First-principles data

rev-vdW-DF2 gives a substitutional Co impurity at a lattice site 1.8 Å beneath the (100) surface of Ir (remark: this method missed its lab check on pure metals; the real surface reconstructs, unlike this one; its moment differs between functionals, so its structure may too) a substitution energy (Co taken from ferromagnetic solid Co, Ir returned to solid Ir) of 0.11 eV and a segregation energy (from the like site 3.8 Å deep, negative if this site is favored) of -0.09 eV.
r2SCAN+rVV10 on rescaled rev-vdW-DF2 geometries predicts that Pd substituting for one Ni atom at a depth of 4.0 Å in Ni/Si-terminated NiSi(111) (c > a > b cell setting) (remark: the same calculation in rev-vdW-DF2 missed its lab check on pure metals) has a substitution energy (Pd taken from solid Pd, Ni returned to ferromagnetic solid Ni) of 0.26 eV.
RPBE on rescaled rev-vdW-DF2 geometries predicts that Cl in place of one Si atom 0.3 Å below the Si-terminated C49-TiSi2(021) surface (axes a < c < b, Cl relaxes off the site) (remark: the same calculation in rev-vdW-DF2 missed its lab check on pure metals; the real surface would probably be partly covered by its own adatoms) has a substitution energy (Cl taken from gaseous HCl minus ½ H2, Si returned to solid Si) of -0.55 eV and a segregation energy (from the like site 5.1 Å deep, negative if this site is favored) of -3.74 eV.
BEEF-vdW on rescaled rev-vdW-DF2 geometries predicts that one germanium atom incorporated on the tantalum sublattice of TaSi2 at 4.2 Å below the silicon-terminated (10-12) face (remark: the same calculation in rev-vdW-DF2 missed its lab check on pure metals) has a substitution energy (Ge taken from solid Ge, Ta returned to solid Ta) of 4.50 eV.
rev-vdW-DF2 gives the NiAl(110) slab with one F atom substituted at the Ni site 2.1 Å below its Al/Ni-terminated surface (remark: this method missed its lab check on pure metals) a substitution energy (F taken from gaseous HF minus ½ H2, Ni returned to ferromagnetic solid Ni) of 1.57 eV and a segregation energy (from the like site 4.2 Å deep, negative if this site is favored) of -0.05 eV.
r2SCAN gives Ir_Ti substitutional defect in amorphous TiB2 (averaged over the different sites) (remark: not checked against measurements; a learned potential made the glass) a substitution energy (against bulk Ir and bulk Ti) of 1.39 eV.
RPBE on rescaled rev-vdW-DF2 geometries predicts that Si in place of one Mo atom 2.5 Å below the Mo(111) surface (remark: the same calculation in rev-vdW-DF2 missed its lab check on pure metals; run without spin, though it may be magnetic) has a substitution energy (Si taken from solid Si, Mo returned to solid Mo) of -0.05 eV and a segregation energy (from the like site 5.2 Å deep, negative if this site is favored) of 0.03 eV.
BEEF-vdW on rescaled rev-vdW-DF2 geometries gives aluminum incorporated at one Si lattice site 1.4 Å beneath the NiSi2(111) surface (Si-terminated) (remark: the same calculation in rev-vdW-DF2 missed its lab check on pure metals) a substitution energy (Al taken from solid Al, Si returned to solid Si) of -0.50 eV and a segregation energy (from the like site 4.6 Å deep, negative if this site is favored) of 0.28 eV.